Simulation summary

DFT (PBEsol) predicts that hexagonal PbPd2 (#194) (-1% biaxial strain parallel to (0001)) (remark: doubtful: the average over energy may be far from the value at the Fermi level itself, and can even change the other way) has a DOS within ~0.2 eV of EF of 0.484 states/eV per atom.

r2SCAN+rVV10 predicts that orthorhombic ordered SnS0.5Se1.5 (#25) has an atomic volume of 26.2 Å3/atom.